Calculated properties

* rhombohedral Cs2LaO12U3 (R-3m): DFT-r2SCAN average volume of cesium atoms by Bader partitioning 42.1 Å^3, average volume of lanthanum atoms by Bader partitioning 19.2 Å^3, average volume of uranium atoms by Bader partitioning 14.2 Å^3, average volume of oxygen atoms by Bader partitioning 17.7 Å^3
* orthorhombic Ag3Ba2In5 (Ibam): DFT-r2SCAN average volume of barium atoms by Bader partitioning 28.8 Å^3, average volume of silver atoms by Bader partitioning 26.6 Å^3, average volume of indium atoms by Bader partitioning 27.7 Å^3